DFT results

* Co2NiAl5 (I4mm): r²SCAN density of states within about 0.2 eV of the Fermi level 0.518 states/eV per atom
* Y<sub>5</sub>Au<sub>4</sub>Al(101) (P4/mmm), 13.9 Å thick film: r2SCAN+SOC density of states within about 0.2 eV of the Fermi level 0.651 states/eV per atom
* PdCu<sub>2</sub>Sn<sub>4</sub>(10-11) (R-3m), 11.0 Å thick film: LDA density of states within about 0.2 eV of the Fermi level 0.411 states/eV per atom
* Ag<sub>5</sub>Al<sub>2</sub>(110) (I4/mmm), 4.3 Å thick film: HSEsol (remark: doubtful) density of states within about 0.2 eV of the Fermi level 0.408 states/eV per atom